With DFT-LDA, we obtain for a (100) thin film of SrMgAg (film thickness ~8 Å, plane indexed on the ordered lattice, Au replacing the outermost Ag atoms) a work function Φ of 3.6 eV.
With DFT (r2SCAN), we obtain for the (11-20) surface of Pb3CdSnS5 in R3m (6.1 Å film) a mean nearest-neighbour distance of 2.587 Å, a vertical distance between the film's topmost and bottommost nuclei of 4.217 Å and a shortest interatomic distance of 2.374 Å.
With DFT (r2SCAN), we obtain for a Mn substitutional on Al in Co2AlSi2 in P-3m1, No. 164 (on 1 of 6 sublattice sites) an a of 3.898 Å, a cell length c of 4.584 Å, an average nearest-neighbor distance at the 6-coordinate dopant site of 2.375 Å and a volumetric strain based on volume per atom of 0.261 %.
Calculations on a 2D sheet of 1T-Ta2CS2 in P-3m1, No. 164 (1-layer slab) with r²SCAN+D3(BJ) yield a work function Φ of 5.5 eV.
Calculations on a MoSi2-type Au2Al(100) slab in I4/mmm, No. 139 (thickness t = 8.3 Å) with r²SCAN+SOC yield an E_surf of 1.3 J m-2.
With hybrid DFT (HSE06), we obtain for a neutral N monovacancy (next to 6 Zr) in CaZr3N4 in P6_3/mmc, No. 194 (pure-element reservoirs, 48-atom supercell) (remark: doubtful: it includes the strain energy of another functional's geometry) a defect formation energy of 3.4 eV.
Calculations on Zr2Ta2MoC5 in Imm2, No. 44 with HISS yield an electronic density of states near the Fermi level (within about 0.2 eV) of 0.239 states/eV per atom.
With WC, we obtain for HfZrS3Se in C2/m (remark: doubtful: it includes the strain energy of another functional's geometry) a ΔE_f of -1.5 eV atom⁻¹.
With DFT (PBEsol), we obtain for YScCS in R3m (remark: without LO-TO splitting) a highest-frequency Γ mode without LO–TO splitting of 494 cm^-1.
With PBEsol+SOC, we obtain for a SmMnSi(100) slab in P4/nmm, No. 129 (thickness t = 3.9 Å) an E_surf of 1.5 J m-2.
Calculations on a MnAlGe(100) slab in Pnma, No. 62 (thickness t = 6.2 Å) with DFT (r2SCAN) (remark: doubtful: a missing or small moment may come from starting with too little spin, or none) yield an E_surf of 2.4 J m-2.
Calculations on HfZr2Rh2NiAl3 in Cm, No. 8 with r²SCAN+SOC yield an electronic density of states near the Fermi level (within about 0.4 eV) of 0.518 states/eV per atom.
With PET-MAD-S 1.6 (machine-learned potential), we obtain for Ag3Ge in P6_3/mmc, No. 194 a ΔE_f of 0.1 eV atom⁻¹.
Calculations on the (010) surface of Ba2GeBi2 in C2/m (6.9 Å film) with sX-LDA yield an ionisation energy of 3.3 eV.
With TPSS, we obtain for BeSnPBi in Cc an electronic density of states near the Fermi level (within about 0.4 eV) of 0.061 states/eV per atom.
With hybrid DFT (HSE06), we obtain for a P substitutional on O (site 3 of 3) in SiO2 in Ama2, No. 40 (on 1 of 24 sublattice sites) a theoretical largest E_g near the Fermi energy of 2.900 eV, a theoretical electronic gap between occupied and empty levels of 2.900 eV, a net magnetic moment of the simulation cell (spin only) of 1 Bohr magnetons and a maximum local spin moment of 0.444 Bohr magnetons. Measurements on undoped SiO2 (phase not stated) find a band gap of 9.0 eV (300 K).